DFT results

monoclinic SnZnCu2SeTe3 (space group Cm, no. 8) / PBEsol / volume: 26.6 Å³/atom
monoclinic TiAg2Cu2Te4 (space group C2, no. 5) / PBEsol / volume: 25.2 Å³/atom
tetragonal Sn2AgZr (space group P4/mmm, no. 123) / PET-OMat-S (machine-learned potential) / volume: 21.8 Å³/atom
tetragonal CaBa4F10 (space group I4/m, no. 87) / r2SCAN / volume: 18.4 Å³/atom
triclinic Co3MoSiGe3 (space group P1, no. 1) / r2SCAN / volume: 12.8 Å³/atom
monoclinic Ga2In3AlTe6 (space group Cm, no. 8) / r2SCAN / volume: 28.0 Å³/atom
K4Si2As3P (space group Cm) / vdW-DF3-opt1 / volume: 28.0 Å³/atom
orthorhombic InHg2AuS4 (space group Pmn21, no. 31) / MACE-MPA-0 (machine-learned potential) / volume: 26.7 Å³/atom
monoclinic Ge6As4SbP (space group Cm, no. 8) / r2SCAN+D3(BJ) / volume: 23.8 Å³/atom
CoNiAl6 (space group R3m) / MACE-MPA-0 (machine-learned potential) / volume: 14.7 Å³/atom
Ba2SrTiAl2O9 (space group P-3m1) / PBEsol / volume: 11.8 Å³/atom
monoclinic BiNa3K3Sb (space group Cm, no. 8) / PET-OMat-S (machine-learned potential) / volume: 37.7 Å³/atom
La4Ga2Al (space group R-3m) / r2SCAN / volume: 29.6 Å³/atom
U4CoPt3Sn2 (space group Amm2) / rVV10 (remark: doubtful) / volume: 22.0 Å³/atom
rhombohedral Cu3Ti3S8 (space group R-3m, no. 166) / r2SCAN / volume: 17.7 Å³/atom
tetragonal Au12Mo2Cr (space group I4/m, no. 87) / PET-OMat-S (machine-learned potential) / volume: 17.3 Å³/atom
Pd2Pt3Ni2 (space group Fmm2) / MACE-MPA-0 (machine-learned potential) / volume: 14.3 Å³/atom
HfTa4C4 (space group I4/m) / PBEsol / volume: 12.3 Å³/atom
monoclinic TlSrO2Br (space group P21/m, no. 11) / MACE-MPA-0 (machine-learned potential) / volume: 25.5 Å³/atom
CsBaIrH6 (space group F-43m) / MACE-MPA-0 (machine-learned potential) / volume: 16.6 Å³/atom
monoclinic BiSc3SbTe (space group C2, no. 5) / PBEsol / volume: 25.1 Å³/atom
tetragonal Au4NiCoMg6 (space group I4/mmm, no. 139) / EAM (force field) (remark: doubtful: it relaxed to a cell whose proportions differ from the given one's by over 8%) / volume: 18.3 Å³/atom
Ca4Bi4O8IBr2Cl (space group P1) / r2SCAN / volume: 20.2 Å³/atom
hexagonal In8Co (space group P-62m, no. 189) / r2SCAN / volume: 23.4 Å³/atom